Simulation summary

At the r2SCAN level, copper(II) metavanadate (CuV2O6) [No. 2] shows a ρ_calc of 3.93 g/cm3, an energy above the convex hull of competing phases of -14 meV per atom and a cohesive energy E_c of 5.49 eV/atom.